First-principles data

[rev-vdW-DF2] CaGa₃Pd₂ (space group P6/mmm, hexagonal), Y(Ca) defect, 1 in 6: density of electronic states g(E) within roughly 0.4 eV on either side of the Fermi level = 0.429 states/eV per atom
[HSE06] Br₆K₂Ru(110) surface (space group C2/m, monoclinic), 11.7 Å film: max. atomic spin moment ms = 1.604 μB
[PBEsol] Hf₂MoPd(110) surface (space group P4/mmm, tetragonal), 4.7 Å film: E_surf = 2.14 J/m2
[HISS] LaTa6Sn6 (space group P6/mmm), neutral Sn vacancy (site 3 of 3), 26-atom cell: density of electronic states g(E) within roughly 0.4 eV on either side of the Fermi level = 0.319 states/eV per atom
[r²SCAN] S₄V₃ (space group P6₃/m, hexagonal), Mo(V) defect, 1 in 12: density of electronic states g(E) within roughly 0.4 eV on either side of the Fermi level = 0.452 states/eV per atom
[PBEsol] Pt₉Ti₂Zr (space group P4/mmm, tetragonal), v(Pt) (q = 0) defect (site 3 of 4), 24-atom cell, from the pure elements: ΔEf = 2.40 eV
[SevenNet-l3i5 (machine-learned potential)] MgSc₄Se₈Y (space group R3m, rhombohedral), Mg(Se) (q = 0) defect (next to 1 Mg and 3 Sc), 28-atom cell, from the pure elements: ΔEf = 4.50 eV
[HSE06] O₅Sc₂Sr₂ (space group C2/m, monoclinic): calculated largest gap near EF = 5.234 eV, calculated E_gap (HOMO-LUMO) = 5.234 eV
[PBEsol] SrRu2O6 (space group P-31m), Si substituting for O, 5.56% Si (remark: doubtful: the moment doesn't fit the electron count, so bands are partly filled on this k-mesh): net μ_spin per cell = 3.852 μB, max. atomic spin moment ms = 0.555 μB
[r²SCAN] Ru2Ge3 (space group P-4c2), W substituting for Ru (site 1 of 3), 1 in 16: unit-cell edge length a = 5.760 angstrom, c-axis lattice parameter = 9.286 angstrom, average distance from the dopant site to its 6 nearest neighbors = 2.542 angstrom, volume change per atom = 0.917 %
[PBEsol] HfInMn₄ (space group F4̄3m, cubic), In(Hf) (q = 0) defect, 24-atom cell (remark: doubtful): net μ_spin per cell = 12.79 μB
[r2SCAN+D3(BJ)] TaS2 (space group R-3m), Ag substituting for Ta, 1 in 8: density of electronic states g(E) within roughly 0.4 eV on either side of the Fermi level = 0.447 states/eV per atom
[PBEsol] Ta7W5 (space group Cmmm), neutral Ta-on-W antisite (next to 8 Ta), 24-atom cell: density of electronic states g(E) within roughly 0.4 eV on either side of the Fermi level = 0.852 states/eV per atom
[r²SCAN] Cd₆SSe₂Te₃ (space group C222, orthorhombic), I(Se) defect, 1 in 4: unit-cell edge length a = 6.414 angstrom, b lattice parameter = 19.23 angstrom, c-axis lattice parameter = 6.326 angstrom, average distance from the dopant site to its 4 nearest neighbors = 3.084 angstrom, volume change per atom = 3.910 %
[r²SCAN] Ag₆MgRh₂Sc₇ (space group I4mm, tetragonal): calculated E_gap = 0.00 eV
[HSE06] wolframite NiO₄W(110) surface, 7.1 Å film (remark: not the ground state): magnetic moment per atom = 0.33 μB/atom
[HISS] Fe₂Pd₅(001) surface (space group C2/c, monoclinic), 3.5 Å film (remark: doubtful: the result may have an error that comes from the set-up or the analysis): max. atomic spin moment ms = 3.583 μB
[HSE06] InO₄Pd₂ (space group C2/c, monoclinic), Ga(In) defect, 1 in 4: energy of substitution = 0.02 eV
[r2SCAN+rVV10] NaGaO2 (space group Pna21), (010) surface, 3.6 Å film: E_surf = 1.34 J/m2
[PET-OMat-S+D3(BJ) (machine-learned potential)] NaCN (space group Pnma) (remark: doubtful: it relaxed to a cell whose proportions differ from the given one's by over 8%): volume = 22.9 Å3/atom
[r²SCAN] Nb₂Ru₅Ti₃ (space group P1̄, triclinic): density of electronic states g(E) within roughly 0.4 eV on either side of the Fermi level = 0.688 states/eV per atom
[PBEsol] Ni3AgSn2Sb (space group Cm), (010) surface, 4.1 Å film: calculated E_gap = 0.00 eV
[BLYP] Ag₂BaGa₂Mg₂(101̄1) surface (space group R3̄m, rhombohedral), 11.6 Å film: calculated E_gap = 0.00 eV
[r²SCAN] AcCN2F (space group P21/m), (010) surface, 6.2 Å film: calculated smallest valence-to-conduction band gap at the same k-point = 3.883 eV
[rMS-RPBEl] Rh₃Ti₂(001) surface (space group I4/mmm, tetragonal), 14.9 Å film: density of electronic states g(E) within roughly 0.2 eV on either side of the Fermi level = 0.656 states/eV per atom
[HSE06] Hf₂S₂Se₄Zr, v(Hf) (q = 0) defect in a sheet, 27-atom cell, from the pure elements (remark: doubtful: it includes the strain energy of another functional's geometry): ΔEf = 8.53 eV
[PBEsol] BaInO₅Ta (space group C2/c, monoclinic): electron effective mass m* = 0.44 m0
[PBEsol] MnFe4PtNi2 (space group Cm): bulk modulus = 184 GPa
[WC] Br₃InMg (space group Pnma, orthorhombic), Te(Br) defect (1-fold site), 4.17% Te: net μ_spin per cell = 1 μB, max. atomic spin moment ms = 0.431 μB
[MS1] RhY₃Zn₂ (space group P4/mmm, tetragonal), Zn(Y) (q = 0) defect (14-fold site), 24-atom cell: density of electronic states g(E) within roughly 0.4 eV on either side of the Fermi level = 0.648 states/eV per atom
[LDA] BaAuNiSn2 (space group P4/nmm), (100) surface, 7.0 Å film (remark: doubtful: it includes the strain energy of another functional's geometry): E_surf = 0.92 J/m2
[PET-OMat-S (machine-learned potential)] chalcopyrite CdGeP₂, Ni(Ge) defect, 1 in 8: energy of substitution = 1.09 eV